DFT results

Calculations on the neutral point defect Al_B (site 1 of 3) in Al2Ga3B3P8 (P222) (32-site supercell) with r2SCAN meta-GGA yield an average outward movement of the atoms coordinating the defect site of 0.226 Å and a max. displacement of host atoms of 0.228 Å.